Calculated properties

formula; space group; method; result
V4Ru5Pd; P4/mmm; DFT-r2SCAN; local magnetic moment on Pd -0.04 μ_B
SrLa2Pt; R-3m; DFT-r2SCAN; local magnetic moment on Sr 0.16 μ_B
CrRuO4; I4_1md; r²SCAN+U; "local magnetic moment on Cr 2.22 μ_B; local magnetic moment on Ru -1.36 μ_B"
Rb3CuBr5; Ibam; r²SCAN+rVV10; local magnetic moment on Cu 0.52 μ_B
Cu3CoCr8Se16; P-4m2; DFT-r2SCAN; local magnetic moment on Co -2.29 μ_B
YZr2Zn9; R-3m; DFT-r2SCAN; "local magnetic moment on Y 0.09 μ_B; local magnetic moment on Zr 0.60 μ_B"
FePd2Au; P4/mmm; DFT-r2SCAN; "local magnetic moment on Fe 3.43 μ_B; local magnetic moment on Pd 0.28 μ_B"
SrCa2SnN; P4/mmm; r²SCAN+rVV10; local magnetic moment on Sn 0.09 μ_B
TiNi4P2; P42/mnm; DFT-r2SCAN; "local magnetic moment on Ti 0.29 μ_B; local magnetic moment on Ni 0.09 μ_B"
KEuBr3; R-3; r²SCAN+rVV10; local magnetic moment on Eu 6.90 μ_B
TlAg2SrF8; P2/m; DFT-r2SCAN; local magnetic moment on Ag 0.33 μ_B
TiMnGa; P6_3/mmc; DFT-r2SCAN; "local magnetic moment on Ti -1.02 μ_B; local magnetic moment on Mn 3.36 μ_B; local magnetic moment on Ga -0.04 μ_B"
La3MgFe8; R3m; DFT-r2SCAN; local magnetic moment on Mg -0.18 μ_B
ZnNiPdF6; P-31c; r²SCAN+U; "local magnetic moment on Ni 1.73 μ_B; local magnetic moment on Pd -1.44 μ_B; local magnetic moment on F -0.03 μ_B"
AgZnMn4Se8; F-43m; DFT-r2SCAN; "local magnetic moment on Ag -0.09 μ_B; local magnetic moment on Zn 0.03 μ_B; local magnetic moment on Mn 3.86 μ_B"
TiAg4Zn5; P4/mmm; DFT-r2SCAN; local magnetic moment on Ti 0.78 μ_B